First-principles data

| crystal | space group | method | result |
|---|---|---|---|
| trigonal IrLiRbCl6 | No. 149 | r2SCAN+rVV10 | volume magnetization μ0M 0.047 T |
| orthorhombic Ir6Ni5Fe | No. 71 | r²SCAN | volume magnetization μ0M 0.13 T; spin polarization at EF 6 % |
| tetragonal FeHfMgSc | No. 99 | r²SCAN | volume magnetization μ0M 0.14 T; spin polarization at EF 56 % |
| monoclinic Ni2Ag2AsO6 | No. 12 | r2SCAN+U | volume magnetization μ0M 0.26 T; spin polarization at EF 100 % |
| tetragonal Zn4FeMn | No. 123 | r²SCAN | volume magnetization μ0M 0.92 T; spin polarization at EF -51 % |
| (NH4)2CrCl6 | Fm-3m | r2SCAN+U+rVV10 | volume magnetization μ0M 0.10 T |
| rhombohedral CaSr6H12 | No. 148 | r²SCAN | volume magnetization μ0M 0.045 T; spin polarization at EF 31 % |
| monoclinic V2CrTe3Se | No. 8 | r²SCAN | volume magnetization μ0M 0.57 T; spin polarization at EF 95 % |
| triclinic C8H20F6N4O6PRh2 | No. 2 | r2SCAN+rVV10 | volume magnetization μ0M 0.026 T |
| cubic PdTi3O | No. 221 | r²SCAN | volume magnetization μ0M 0.17 T; spin polarization at EF 52 % |
| monoclinic Sr2MnP3O11 | No. 14 | r2SCAN+U | volume magnetization μ0M 0.22 T |
| monoclinic UK2Br2Cl4 | No. 12 | r2SCAN+U | volume magnetization μ0M 0.077 T |